Calculated properties

Within rev-vdW-DF2, CH3N(CH2)CHCH(CH3)O adsorbate on NiSi2(111), Si-terminated is found to have a Bader charge on the adsorbate (net) of -1.53 e, a ΔΦ (after minus before adsorption) at one adsorbate per 1.15 nm² of -0.85 eV and a highest-frequency harmonic mode of the adsorbate of 3028 cm^-1. the RuH(PF2)(PF3) adsorbate on Ru(0001) was studied in rev-vdW-DF2, where its Bader charge on the adsorbate (net) equals -0.34 e, its ΔΦ (after minus before adsorption) at one adsorbate per 1.02 nm² equals 0.35 eV and its highest-frequency harmonic mode of the adsorbate equals 1365 cm^-1. Within r2SCAN+rVV10, C2H6 on the clean rutile TiO2(110) surface (not dissociated, surface concentration 0.87E14 cm-2) is found to have a Bader charge on the adsorbate (net, positive for electron loss) of 0.03 e and a vacuum-level change caused by the adsorbate of -0.34 eV. Within r2SCAN+rVV10, Si2Cl6 adsorbed on bare Ti-terminated TiN(111) (not dissociated, surface concentration 1.08E14 cm-2) (remark: the slab's magnetism is unchecked; the slab's magnetism is probably much exaggerated; at best metastable, as a reacted form is lower in r2SCAN+rVV10) is found to have a Bader charge on the adsorbate (net, positive for electron loss) of -0.42 e, a Φ(with adsorbate) − Φ(without adsorbate) of -0.96 eV and an absolute Hirshfeld spin moment of the adsorbate of 0.38 μB.